When LiMgPtSb (space group F-43m) is calculated with linear response in PBEsol, the dimensionless e-ph coupling constant is 0.20.

When Sr2RhPtH6 (space group Fm-3m) is calculated with linear response in PBEsol, the dimensionless e-ph coupling constant is 0.34.

We ran linear response in PBEsol on RuRhAs$_2$ (space group Pmn2$_1$) and found that its dimensionless e-ph coupling constant is 0.49.

When Ti$_2$MoAl (space group Fm-3m) is calculated with linear response in PBEsol, the dimensionless e-ph coupling constant is 0.42.

We ran linear response in PBEsol on ScPtZn (space group Cmcm) and found that its dimensionless e-ph coupling constant is 0.29.

When BaIrSi$_3$ (space group I4mm) is calculated with linear response in r²SCAN, the dimensionless e-ph coupling constant is 0.48.

When α2-trititanium aluminide is calculated with linear response in r²SCAN, the dimensionless e-ph coupling constant is 0.22.

When LiZrSiAs (space group P4/nmm) is calculated with linear response in PBEsol, the dimensionless e-ph coupling constant is 0.19.

When Mg$_4$Hg$_3$Pb (space group Im-3m) is calculated with linear response in PBEsol, the dimensionless e-ph coupling constant is 0.64.

We ran linear response in PBEsol on BaGaSi (space group P6$_3$/mmc) and found that its dimensionless e-ph coupling constant is 1.13.

When CaLaIn$_2$ (space group I4/mmm) is calculated with linear response in PBEsol, the dimensionless e-ph coupling constant is 0.34.

We ran linear response in PBEsol on Pd$_5$SnAs (space group P4/mmm) and found that its dimensionless e-ph coupling constant is 0.31.

We ran linear response in PBEsol on Th$_2$Ge (space group I4/mcm) and found that its dimensionless e-ph coupling constant is 0.31.

When La$_5$ThIn$_2$ (space group I4/mmm) is calculated with linear response in PBEsol, the dimensionless e-ph coupling constant is 1.59.

When Nb$_2$CS MAX phase is calculated with linear response in PBEsol, the dimensionless e-ph coupling constant is 0.64.

We ran linear response in PBEsol on La2PI (space group R-3m) and found that its dimensionless e-ph coupling constant is 0.26.

We ran linear response in PBEsol on SrPdH$_2$ (space group P4/mmm) and found that its dimensionless e-ph coupling constant is 0.34.

When BaCd (space group Pm-3m) is calculated with linear response in PBEsol, the dimensionless e-ph coupling constant is 0.43.

We ran linear response in PBEsol on ZrAs (space group Fm-3m) and found that its dimensionless e-ph coupling constant is 0.79.

When CsCl-type LuZn is calculated with linear response in PBEsol, the dimensionless e-ph coupling constant is 0.44.

We ran linear response in PBEsol on Mg$_2$Cd (space group Cmcm) and found that its dimensionless e-ph coupling constant is 0.28.

We ran linear response in PBEsol on BaAuSi (space group P2$_1$3) and found that its dimensionless e-ph coupling constant is 0.29.

We ran linear response in PBEsol on Ra$_3$Mg$_2$Hg (space group P-3m1) and found that its dimensionless e-ph coupling constant is 0.36.

We ran linear response in r²SCAN on Y$_2$ON (space group I4$_1$/amd) and found that its dimensionless e-ph coupling constant is 0.42.

When Th2Re3Al (space group P63/mmc) is calculated with linear response in r²SCAN, the dimensionless e-ph coupling constant is 0.67.

We ran linear response in PBEsol on Ba2PdHg (space group Amm2) and found that its dimensionless e-ph coupling constant is 0.47.

When ThPd$_2$Ge$_2$ (space group I4/mmm) is calculated with linear response in r²SCAN, the dimensionless e-ph coupling constant is 0.49.

When Mg2AlB6 (space group P6/mmm) is calculated with linear response in r²SCAN, the dimensionless e-ph coupling constant is 0.42.

When Ca2SnGe2 (space group P4/mbm) is calculated with linear response in PBEsol, the dimensionless e-ph coupling constant is 0.49.

We ran linear response in PBEsol on TlBi$_2$ (space group Cmmm) and found that its dimensionless e-ph coupling constant is 1.10. In experiments on TlBi2 (P6/mmm), the electron–phonon coupling constant is 1.6.

We ran linear response in PBEsol on K2Hg7 (space group P-3m1) and found that its dimensionless e-ph coupling constant is 0.74.

When Li$_2$MgGa (space group F-43m) is calculated with linear response in r²SCAN, the dimensionless e-ph coupling constant is 0.36.